Computed values

[HSE06] tetragonal Ta-Fe-Ir compound TaFeIr2 (I-4m2) (remark: not the ground state; without LO-TO splitting): top optical phonon = 251 cm-1
[SevenNet-0 (machine-learned potential)] rhombohedral cesium gold chloride (Cs2AuCl) (R-3m) (remark: without LO-TO splitting): top optical phonon = 74 cm-1
[rVV10] orthorhombic GeFBr (Pmn21) (remark: without LO-TO splitting): top optical phonon = 423 cm-1
[PBEsol] rhombohedral Sr-Y-Al compound SrY2Al9 (R-3m) (remark: without LO-TO splitting): top optical phonon = 376 cm-1
[PBEsol] trigonal lithium tin fluoride (Li2SnF6) (P-31m), on the lattice of Li2PbF6 (remark: without LO-TO splitting): top optical phonon = 531 cm-1
[PBEsol] Ca3PdAl3Ge2 (P-62m) (remark: without LO-TO splitting): top optical phonon = 313 cm-1
[HSE06] tetragonal Hf-Rh-Pd-Zn compound HfRhPdZn (I-4m2) (remark: without LO-TO splitting): top optical phonon = 186 cm-1
[MACE-MPA-0 (machine-learned potential)] monoclinic Gd2Si2O7 (C2/m), +1.5% biaxial strain in the (100) plane, other dimensions held (remark: without LO-TO splitting): top optical phonon = 1007 cm-1
[PBEsol] TaPd2 (I4/mmm) (remark: without LO-TO splitting): top optical phonon = 218 cm-1
[optB88-vdW] tetragonal yttrium zirconium antimonide (YZrSb) (P4/nmm) (remark: without LO-TO splitting): top optical phonon = 222 cm-1
[PET-OMat-S (machine-learned potential)] monoclinic hafnium molybdenum tin sulfide (HfMoSn2S8) (C2/m), at 0.5 GPa (remark: without LO-TO splitting): top optical phonon = 327 cm-1
[r2SCAN] monoclinic cesium gold copper arsenide (Cs4AuCuAs2) (C2/m), -1.5% uniaxial strain along [100] (remark: without LO-TO splitting): top optical phonon = 266 cm-1
[PBEsol] rhombohedral lithium potassium bismuth iodide (LiK2BiI6) (R3) (remark: without LO-TO splitting): top optical phonon = 182 cm-1
[r2SCAN] orthorhombic InB3AsBi3 (Amm2) (remark: without LO-TO splitting): top optical phonon = 556 cm-1
[PBEsol] orthorhombic sodium yttrium lutetium fluoride (NaYLuF7) (Amm2) (remark: without LO-TO splitting): top optical phonon = 523 cm-1
[r2SCAN] trigonal Al3In3Sb2As4 (P3m1) (remark: without LO-TO splitting): top optical phonon = 368 cm-1
[HISS] hexagonal Zr2N2Se (P63/mmc), -1% biaxial strain in the (0001) plane (remark: without LO-TO splitting): top optical phonon = 689 cm-1
[r2SCAN] tetragonal TiGeO4 (I-4m2), -3.6% biaxial strain in the (110) plane, other dimensions held (remark: without LO-TO splitting): top optical phonon = 849 cm-1
[PBEsol] cubic vanadium iridium antimonide (VIrSb) (F-43m), at 2.5 GPa (remark: without LO-TO splitting): top optical phonon = 219 cm-1
[MACE-MPA-0 (machine-learned potential)] tetragonal Li2SrSiTe4 (I-42m), +1.6% biaxial strain in the (001) plane (remark: without LO-TO splitting): top optical phonon = 315 cm-1
[r2SCAN] cubic Tl2SiCl6 (Fm-3m) (remark: without LO-TO splitting): top optical phonon = 402 cm-1
[MACE-MPA-0 (machine-learned potential)] tetragonal cadmium mercury zinc selenide (CdHg2Zn2Se5) (I-4m2) (remark: without LO-TO splitting): top optical phonon = 201 cm-1
[PBEsol] trigonal AlGaBP3 (P3m1), at 4 GPa (remark: without LO-TO splitting): top optical phonon = 724 cm-1
[MEAM (force field)] hexagonal CSi3 (P-6m2) (remark: without LO-TO splitting): top optical phonon = 833 cm-1